DFT results

DFT (PBE) gives the (110) surface of PdNiAu2 (P4/mmm) (6.2 Å film) an average nearest-neighbour interatomic distance of 2.664 Å, an extent of the slab's atomic coordinates along the surface normal of 4.144 Å and a shortest nearest-neighbor distance of 2.581 Å. DFT (LDA) predicts that the metallic lithium(001) surface (Fm-3m, #225) (thickness t = 10.8 Å) has an electronic DOS in a window of about ±0.2 eV centered on the Fermi energy of 0.440 states/eV per atom.